Simulation summary

RbSe4SnTl [I222] by r2SCAN meta-GGA → formation energy per atom -0.7 eV atom⁻¹
Sc5Pd2Pt8Al5 [I4/m] by DFT (PBE) → formation energy per atom -1.1 eV atom⁻¹
MgNSc3 [Pm-3m] by DFT (PBE) → formation energy per atom -0.8 eV atom⁻¹
As2MnZn2 [I-42m] by r2SCAN+rVV10 → formation energy per atom -0.2 eV atom⁻¹
ScTi2Zn2 [I4/mmm] by DFT (PBE) → formation energy per atom -0.2 eV atom⁻¹
Br2Fe [I-42d] by r2SCAN+U+rVV10 → formation energy per atom -0.8 eV atom⁻¹ [experiment: Br2Fe (P-3m1): formation enthalpy = -57.15 kcal/mol, or -0.8261 eV/atom (298 K)]
Ag2Cl6Tc [R-3] by r2SCAN+rVV10 → formation energy per atom -0.9 eV atom⁻¹
AlNi2Ti [Fm-3m] by r2SCAN meta-GGA → formation energy per atom -0.6 eV atom⁻¹
Sb4H3Cl9 [Pm] by r2SCAN+D4 → formation energy per atom -0.7 eV atom⁻¹
AgCuGd2Ge2 [Pmn21] by r2SCAN meta-GGA → formation energy per atom -0.7 eV atom⁻¹
CrI5Mn [I-4] by r2SCAN+U → formation energy per atom -0.5 eV atom⁻¹
PtSr2 [Fm-3m] by r2SCAN meta-GGA → formation energy per atom -0.7 eV atom⁻¹
Na2O7S2 [Fmm2] by HSE06 hybrid DFT → formation energy per atom -1.6 eV atom⁻¹ [experiment: Na2O7S2 (P-1): formation enthalpy = -1925.1 kJ/mol (298 K)]
AlLa3 [R-3m] by r2SCAN meta-GGA → formation energy per atom -0.2 eV atom⁻¹
Ni4Pt3SnV2 [C2/m] by DFT (PBE) → formation energy per atom -0.3 eV atom⁻¹
BiHgO2I [C2/c] by r2SCAN+rVV10 → formation energy per atom -0.8 eV atom⁻¹
PdSSe [P21/c] by r2SCAN meta-GGA → formation energy per atom -0.3 eV atom⁻¹
TaWN [P4/nmm] by r2SCAN meta-GGA → formation energy per atom -0.8 eV atom⁻¹
Ba6NiHgSn [Immm], no spin by r2SCAN meta-GGA → formation energy per atom -0.3 eV atom⁻¹
CdNa2O2 [P21/c] by HSE06 hybrid DFT → formation energy per atom -1.2 eV atom⁻¹
CaPm2Al2O7 [I4/mmm] by r2SCAN meta-GGA → formation energy per atom -3.5 eV atom⁻¹
Hg2SbTe [C2/m] by r2SCAN meta-GGA → formation energy per atom 0.0 eV atom⁻¹
CaMoO4Sc [Imma] by r2SCAN+U → formation energy per atom -3.1 eV atom⁻¹
Lu2O6S [C2/c] by DFT (PBE) → formation energy per atom -2.6 eV atom⁻¹